Computed values

When PuTe2 (P4/nmm) is calculated with OFR2 (remark: doubtful: it includes the strain energy of another functional's geometry), the formation energy is -1.11 eV per atom.
We ran MACE-MPA-0 (machine-learned potential) on neutral interstitial O (O_{i}) in tetragonal Ba9 Ca2 Sr1 (P4/mmm, no. 123) (24-atom cell, chemical potentials of the pure elements) and found that its formation energy is -5.06 eV.
When Ge incorporated on the Sb sublattice (Ge_{Sb}) in orthorhombic Ag2 Na4 P1 Sb1 (Amm2, no. 38) (substituted fraction x = 1/4) is calculated with DFT (r2SCAN), the net spin moment of the cell is 1 μB and the largest spin moment on one atom is 0.248 μB.
We ran rVV10 on a two-dimensional structure of monoclinic Al2 S2 Se1 (C2/m, no. 12) (4-layer slab) and found that its electron effective mass is 0.75 electron masses.
We ran r2SCAN+D3(BJ) on a neutral Ta-on-La antisite (Ta_{La}) (site 2 of 2) in rhombohedral K1 La2 O6 Ta1 (R3, no. 146) (30-atom supercell) (remark: doubtful: the moment doesn't fit the electron count, so bands are partly filled on this k-mesh) and found that its net spin moment of the cell is 1.75 μB and its largest spin moment on one atom is 0.561 μB.
When monoclinic Pd1 Pt1 Te4 (C2/m, no. 12) is calculated with MACE-MPA-0 (machine-learned potential), the lowest optical phonon at the zone centre (negative if imaginary) is 31.01 cm⁻¹.
We ran MS-PBEl on orthorhombic Al3 Fe5 (Cmmm, no. 65) and found that its density of states within about 0.4 eV of the Fermi level is 0.769 states/eV per atom, its spin polarisation near the Fermi level is 46.01 % and its largest spin moment on one atom is 2.339 μB.
We ran PET-OMat-S (machine-learned potential) on a neutral Zn-site vacancy (V_{Zn}) in tetragonal As2 Cu1 O2 Y2 Zn1 (P-4m2, no. 115) (32-atom cell, chemical potentials of the pure elements) and found that its formation energy is 1.51 eV.